When cubic ZrN(100) deposited on cubic Ni(100) is calculated with r2SCAN+rVV10, the work of separation is 3.04 J/m², the shortest distance across is 2.04 Å and the contact potential is -2.94 eV. When Cmcm ScGe(001) on Cmc21 Zn2PN3(100) is calculated with r2SCAN+rVV10 (remark: this method failed a lab check: work of separation), the work of separation is 1.79 J/m². When rhombohedral MgTiO3(10-14) deposited on cubic GeTe(110) is calculated with r2SCAN+rVV10, the work of separation is 0.517 J/m², the shortest distance across is 1.93 Å and the interface dipole is -0.192 eV. When hexagonal TaS2(0001) deposited on hexagonal WC(11-20) is calculated with r2SCAN+rVV10, the work of separation is 1.84 J/m², the shortest distance across is 2.40 Å and the contact potential is 1.31 eV.